a-Si<sub>3</sub>N<sub>4</sub> slab terminated by NH<sub>2</sub> (4.3 nm⁻²) and NH (4.3 nm⁻²), reaction [C5H9O2]* + HfCp(NMe2)3 → NMe2* + [C5H9O2]Hf(C5H5)(NMe2)2 (HfCp(NMe2)3 = (cyclopentadienyl)tris(dimethylamido)hafnium) at a full inhibitor layer of pivalic acid (bound by tBuCOOH + NH2* → C5H9O2* + NH3; 3.4 per nm²), surface cell area 1.16 nm², p = 10 Pa / transition-state theory on rev-vdW-DF2//r2SCAN+rVV10 (remark: not checked against measurements; from a constrained structure, not a true saddle; its edge-sharing tetrahedra may be unusually reactive; one patch of a glass that a learned potential made; other bonds change too; the slab has a lower form; with estimated vibrations) / activation energy of the reaction from the adsorbed state, from the local Arrhenius slope at 250 °C: 6.68 eV / log10 k<sub>fwd</sub> (k<sub>fwd</sub> in s⁻¹, adsorbed reactant) at 250 °C: -53.4 / log10 of the reactive uptake coefficient at 250 °C: -67.1
clean (110) surface of tungsten, reaction MoOCl4 → MoOCl3* + Cl* at a full inhibitor layer of butanethiol (bound by BuSH → C4H9* + S* + ½ H2; 2.7 per nm²), less one molecule per cell,, surface cell area 1.48 nm², p = 10 Pa / transition-state theory on rev-vdW-DF2//r2SCAN+rVV10 (remark: not checked against measurements; with estimated vibrations) / activation energy of the reaction from the adsorbed state, from the local Arrhenius slope at 400 °C: 0.24 eV / log10 k<sub>fwd</sub> (k<sub>fwd</sub> in s⁻¹, adsorbed reactant) at 400 °C: 11.4 / log10 of the site-normalised forward rate (s⁻¹) at 400 °C, reverse step neglected: 4.1
bare Ru(0001), reaction MoO2Cl2 → MoO2Cl* + Cl* at a full inhibitor layer of acetic acid (bound by AcOH → C2H3O2* + ½ H2; 7.6 per nm²), 1.57 nm² cell, gas at 10 Pa / transition-state theory on r2SCAN+rVV10 (remark: not checked against measurements; the adsorbed precursor is ionized, so this holds only at about one per cell; the inhibitors move aside, over an unknown barrier; with estimated vibrations) / activation energy of the reaction from the adsorbed state, from the local Arrhenius slope at 400 °C: 1.42 eV / log10 of the pre-exponential factor for the reaction from the adsorbed state in s⁻¹ at 400 °C: 12.3 / log10 k<sub>fwd</sub> (k<sub>fwd</sub> in s⁻¹, adsorbed reactant) at 400 °C: 1.6 / log10 of the site-normalised forward rate (s⁻¹) at 400 °C, reverse step neglected: -6.4
Cu<sub>2</sub>O(100) with 5.6 bridging OH per 100 Å² (model for the native oxide on copper), reaction O-H* + Ru(tmm)(CO)3 → O-Ru(CO)3(tmm·H)* (Ru(tmm)(CO)3 = tricarbonyl(trimethylenemethane)ruthenium) at a full inhibitor layer of (dimethylamino)trimethylsilane (bound by SiMe3(NMe2) + H* → SiC3H9* + C2H7N; 2.8 per nm²), surface cell area 1.43 nm², p = 10 Pa / transition-state theory on rev-vdW-DF2//r2SCAN+rVV10 (remark: not checked against measurements; from a constrained structure, not a true saddle; with estimated vibrations) / activation energy of the reaction from the adsorbed state, from the local Arrhenius slope at 250 °C: 4.00 eV / log10 k<sub>fwd</sub> (k<sub>fwd</sub> in s⁻¹, adsorbed reactant) at 250 °C: -25.7 / log10 of the reactive uptake coefficient at 250 °C: -41.6
a-SiO<sub>2</sub> (4.1 OH/nm²), reaction [C2H5O]* + MoOCl4 → Cl* + [C2H5O]MoOCl3 at a full inhibitor layer of ethanol (bound by EtOH + OH* → C2H5O* + H2O; 3.4 per nm²), surface cell area 1.45 nm², p = 10 Pa / transition-state theory on rev-vdW-DF2//r2SCAN+rVV10 (remark: not checked against measurements; an unconfirmed saddle; one patch of a glass that a learned potential made; the slab has a lower form; with estimated vibrations) / activation energy of the reaction from the adsorbed state, from the local Arrhenius slope at 400 °C: 1.00 eV / log10 k<sub>fwd</sub> (k<sub>fwd</sub> in s⁻¹, adsorbed reactant) at 400 °C: 4.3 / log10(k<sub>rev</sub>/s⁻¹) at 400 °C: 5.9 / log10 of the reactive uptake coefficient at 400 °C: -9.1
bare TiN(100), reaction Ru(tmm)(CO)3 → Ru(tmm)(CO)2* + CO* (Ru(tmm)(CO)3 = tricarbonyl(trimethylenemethane)ruthenium) at a full inhibitor layer of trichloro(propyl)silane (bound by Si(nPr)Cl3 → SiC3H7Cl2* + Cl*; 1.7 per nm²), less one molecule per cell,, 1.78 nm² cell, gas at 10 Pa / transition-state theory on r2SCAN+rVV10 (remark: not checked against measurements; from a constrained structure, not a true saddle; its electronic state is in doubt; with estimated vibrations) / activation energy of the reaction from the adsorbed state, from the local Arrhenius slope at 250 °C: 1.01 eV / log10 of the pre-exponential factor for the reaction from the adsorbed state in s⁻¹ at 250 °C: 13.1 / log10 k<sub>fwd</sub> (k<sub>fwd</sub> in s⁻¹, adsorbed reactant) at 250 °C: 3.4 / log10(k<sub>rev</sub>/s⁻¹) at 250 °C: 6.1 / log10 of the site-normalised forward rate (s⁻¹) at 250 °C, reverse step neglected: 0.6
hydroxylated monoclinic ZrO<sub>2</sub>(-111) with 4.5 bridging OH nm⁻², reaction C3H9OSi* + H2 → C3H10OSi + H* at a full inhibitor layer of (dimethylamino)trimethylsilane (bound by SiMe3(NMe2) + H* → SiC3H9* + C2H7N; 3.0 per nm²), surface cell area 1.33 nm², p = 10 Pa / transition-state theory on r2SCAN+rVV10 (remark: this method missed its lab check on layers' densities and losses; a higher saddle may lie on the way; a lower path may exist) / activation energy of the reaction from the adsorbed state, from the local Arrhenius slope at 250 °C: 1.09 eV / log10 of the pre-exponential factor for the reaction from the adsorbed state in s⁻¹ at 250 °C: 8.7 / log10 k<sub>fwd</sub> (k<sub>fwd</sub> in s⁻¹, adsorbed reactant) at 250 °C: -1.9 / log10(k<sub>rev</sub>/s⁻¹) at 250 °C: 12.0 / log10 of the reactive uptake coefficient at 250 °C: -17.0
a-Al<sub>2</sub>O<sub>3</sub> (7.2 OH/nm²), reaction O-H* + Ru(EtCp)2 → O-Ru(EtCp)* + EtCpH (Ru(EtCp)2 = bis(ethylcyclopentadienyl)ruthenium) at a full inhibitor layer of bis(dimethylamino)dimethylsilane (bound by SiMe2(NMe2)2 + H* → SiC4H12N* + C2H7N; 1.8 per nm²), less one molecule per cell,, surface cell area 1.11 nm², p = 10 Pa / transition-state theory on rev-vdW-DF2//r2SCAN+rVV10 (remark: not checked against measurements; an unconfirmed saddle; one patch of a glass that a learned potential made; the slab has a lower form; with estimated vibrations) / activation energy of the reaction from the adsorbed state, from the local Arrhenius slope at 250 °C: 1.88 eV / log10 k<sub>fwd</sub> (k<sub>fwd</sub> in s⁻¹, adsorbed reactant) at 250 °C: -6.0 / log10(k<sub>rev</sub>/s⁻¹) at 250 °C: 10.6 / log10 of the reactive uptake coefficient at 250 °C: -15.3
a-Ta<sub>2</sub>O<sub>5</sub> (4.7 OH/nm²), reaction O-H* + Mo(NMe2)4 → O-Mo(NMe2)3* + HNMe2 (with further changes of bonds; Mo(NMe2)4 = tetrakis(dimethylamido)molybdenum), surface cell area 1.27 nm², p = 10 Pa / transition-state theory on HSE06-D3(BJ)//r2SCAN+rVV10 (remark: r2SCAN+rVV10 missed its lab check on sticking probabilities; a spin crossing wasn't calculated; its electronic state is in doubt; one patch of a glass that a learned potential made; the path was followed in a higher electronic state; the slab has a lower form; with estimated vibrations) / activation energy of the reaction from the adsorbed state, from the local Arrhenius slope at 250 °C: 1.05 eV / log10 k<sub>fwd</sub> (k<sub>fwd</sub> in s⁻¹, adsorbed reactant) at 250 °C: 9.0 / log10 of the reactive uptake coefficient at 250 °C: -3.0
H-terminated Si(100)-(2×1), one H per surface dimer atom, reaction Si-H* + Si(nPr)(OMe)3 → Si-OMe* + SiH(nPr)(OMe)2 (Si(nPr)(OMe)3 = trimethoxy(propyl)silane), surface cell area 1.18 nm², p = 10 Pa / transition-state theory on HSE06-D3(BJ)//r2SCAN+rVV10 (remark: r2SCAN+rVV10 missed its lab check on sticking probabilities) / activation energy of the reaction from the adsorbed state, from the local Arrhenius slope at 250 °C: 1.28 eV / log10 k<sub>fwd</sub> (k<sub>fwd</sub> in s⁻¹, adsorbed reactant) at 250 °C: -2.8 / log10(k<sub>rev</sub>/s⁻¹) at 250 °C: 1.7 / log10 of the reactive uptake coefficient at 250 °C: -15.6
native cobalt oxide, modelled as wurtzite CoO(0001) with 5.7 bridging OH/nm², reaction O-H* + Hf(OiPr)4 → O-Hf(OiPr)3* + iPrOH (Hf(OiPr)4 = tetraisopropoxohafnium), surface cell area 1.40 nm², p = 10 Pa / transition-state theory on optB88-vdW//r2SCAN+rVV10 (remark: r2SCAN+rVV10 missed its lab check on sticking probabilities; includes a rearrangement of the surface; this method nearly closes the oxide's gap) / activation energy of the reaction from the adsorbed state, from the local Arrhenius slope at 250 °C: 0.38 eV / log10 k<sub>fwd</sub> (k<sub>fwd</sub> in s⁻¹, adsorbed reactant) at 250 °C: 9.5
a-HfO<sub>2</sub> (6.7 OH/nm²), reaction O-H* + HfCp(NMe2)3 → O-Hf(C5H5)(NMe2)2* + HNMe2 (HfCp(NMe2)3 = (cyclopentadienyl)tris(dimethylamido)hafnium) at a full inhibitor layer of iodoethane (bound by EtI → C2H5* + I*; 1.7 per nm²), less one molecule per cell,, surface cell area 1.19 nm², p = 10 Pa / transition-state theory on ωB97M-V//r2SCAN+rVV10 (remark: not checked against measurements; one patch of a glass that a learned potential made; with estimated vibrations) / activation energy of the reaction from the adsorbed state, from the local Arrhenius slope at 250 °C: 0.57 eV / log10 k<sub>fwd</sub> (k<sub>fwd</sub> in s⁻¹, adsorbed reactant) at 250 °C: 6.3 / log10(k<sub>rev</sub>/s⁻¹) at 250 °C: 12.0 / log10 of the reactive uptake coefficient at 250 °C: -0.1
Co(0001)-(1×1)-H with H in fcc sites, reaction SiMe3(NMe2) → C5H14NSi* + H* (by C-H scission; SiMe3(NMe2) = (dimethylamino)trimethylsilane), surface cell area 0.84 nm², p = 10 Pa / transition-state theory on rev-vdW-DF2//r2SCAN+rVV10 (remark: this method missed its lab check on sticking probabilities; another reaction may be faster) / activation energy of the reaction from the adsorbed state, from the local Arrhenius slope at 250 °C: 1.81 eV / log10 k<sub>fwd</sub> (k<sub>fwd</sub> in s⁻¹, adsorbed reactant) at 250 °C: -4.7 / log10 of the reactive uptake coefficient at 250 °C: -16.8
bare Mo(110), reaction Hf(MeCp)2Me(OMe) → Hf(MeCp)2Me* + OMe* (Hf(MeCp)2Me(OMe) = methoxo(methyl)bis(methylcyclopentadienyl)hafnium), 1.12 nm² cell, gas at 10 Pa / transition-state theory on rev-vdW-DF2//r2SCAN+rVV10 (remark: this method missed its lab check on sticking probabilities; a higher saddle may lie on the way; crowded by its periodic images; the adsorbed molecule has a nearly broken bond) / activation energy of the reaction from the adsorbed state, from the local Arrhenius slope at 250 °C: 0.62 eV / log10 k<sub>fwd</sub> (k<sub>fwd</sub> in s⁻¹, adsorbed reactant) at 250 °C: 6.5 / log10 of the site-normalised forward rate (s⁻¹) at 250 °C, reverse step neglected: 4.1
(3 NH<sub>2</sub> + 1 NH<sub>3</sub>) per 4 top Al atoms on AlN(0001), reaction N-H* + HfCp(NMe2)3 → N-Hf(C5H5)(NMe2)2* + HNMe2 (HfCp(NMe2)3 = (cyclopentadienyl)tris(dimethylamido)hafnium), surface cell area 1.00 nm², p = 10 Pa / transition-state theory on rev-vdW-DF2//r2SCAN+rVV10 (remark: this method missed its lab check on sticking probabilities; an upper limit; the polar slab has an unscreened field; the product isn't quite the equation's) / activation energy of the reaction from the adsorbed state, from the local Arrhenius slope at 250 °C: 2.08 eV / log10 k<sub>fwd</sub> (k<sub>fwd</sub> in s⁻¹, adsorbed reactant) at 250 °C: -9.1 / log10 of the reactive uptake coefficient at 250 °C: -22.9
pristine NiSi(010) in the Pnma setting, where b is the smallest lattice parameter, reaction Ru(tmm)(CO)3 → Ru(tmm)(CO)2* + CO* (Ru(tmm)(CO)3 = tricarbonyl(trimethylenemethane)ruthenium) at a full inhibitor layer of (dimethylamino)trimethylsilane (bound by SiMe3(NMe2) → SiC5H14N* + ½ H2; 0.9 per nm²), surface cell area 1.13 nm², p = 10 Pa / transition-state theory on optB88-vdW//r2SCAN+rVV10 (remark: not checked against measurements; the slab has a lower form; with estimated vibrations) / activation energy of the reaction from the adsorbed state, from the local Arrhenius slope at 250 °C: 0.23 eV / log10 k<sub>fwd</sub> (k<sub>fwd</sub> in s⁻¹, adsorbed reactant) at 250 °C: 10.9 / log10(k<sub>rev</sub>/s⁻¹) at 250 °C: 2.9 / log10 of the site-normalised forward rate (s⁻¹) at 250 °C, reverse step neglected: 3.7
bare Cu(111), reaction Ru(dmbd)(CO)3 → Ru(dmbd)(CO)2* + CO* (Ru(dmbd)(CO)3 = tricarbonyl(2,3-dimethylbutadiene)ruthenium) at a full inhibitor layer of butylphosphonic acid (bound by BuPO3H2 → PC4H10O3* + ½ H2; 5.4 per nm²), less one molecule per cell,, 1.48 nm² cell, gas at 10 Pa / transition-state theory on optB88-vdW//r2SCAN+rVV10 (remark: not checked against measurements; a higher saddle may lie on the way; from a constrained structure, not a true saddle; the inhibitors move aside, over an unknown barrier; the reference layer relaxed to a lower form; the top may be a constrained point on the way into the layer; with estimated vibrations) / activation energy of the reaction from the adsorbed state, from the local Arrhenius slope at 250 °C: 2.48 eV / log10 k<sub>fwd</sub> (k<sub>fwd</sub> in s⁻¹, adsorbed reactant) at 250 °C: -12.9 / log10(k<sub>rev</sub>/s⁻¹) at 250 °C: 8.4 / log10 of the site-normalised forward rate (s⁻¹) at 250 °C, reverse step neglected: -22.2
a-TiO<sub>2</sub> (4.1 OH/nm²), reaction [C4H9S]* + Ru(tmm)(CO)3 → [C4H9S]Ru(tmm)(CO)2* + CO (Ru(tmm)(CO)3 = tricarbonyl(trimethylenemethane)ruthenium) at a full inhibitor layer of butanethiol (bound by BuSH + OH* → C4H9S* + H2O; 2.7 per nm²), less one molecule per cell,, surface cell area 1.46 nm², p = 10 Pa / transition-state theory on HSE06-D3(BJ)//r2SCAN+rVV10 (remark: not checked against measurements; from a constrained structure, not a true saddle; one patch of a glass that a learned potential made; with estimated vibrations) / activation energy of the reaction from the adsorbed state, from the local Arrhenius slope at 250 °C: 0.98 eV / log10 k<sub>fwd</sub> (k<sub>fwd</sub> in s⁻¹, adsorbed reactant) at 250 °C: 3.7 / log10(k<sub>rev</sub>/s⁻¹) at 250 °C: 8.8 / log10 of the reactive uptake coefficient at 250 °C: -8.3
native oxide of molybdenum, modeled as amorphous MoO<sub>3</sub> with 4.1 OH per nm², reaction O-H* + HfCl4 → O-HfCl3* + HCl at a full inhibitor layer of butylphosphonic acid (bound by BuPO3H2 + OH* → PC4H10O3* + H2O; 3.4 per nm²), less one molecule per cell,, surface cell area 1.46 nm², p = 10 Pa / transition-state theory on optB88-vdW//r2SCAN+rVV10 (remark: not checked against measurements; from a constrained structure, not a true saddle; one patch of a glass that a learned potential made; the reference layer relaxed to a lower form; with estimated vibrations) / activation energy of the reaction from the adsorbed state, from the local Arrhenius slope at 250 °C: 0.48 eV / log10 k<sub>fwd</sub> (k<sub>fwd</sub> in s⁻¹, adsorbed reactant) at 250 °C: 8.5 / log10 of the reactive uptake coefficient at 250 °C: 0.0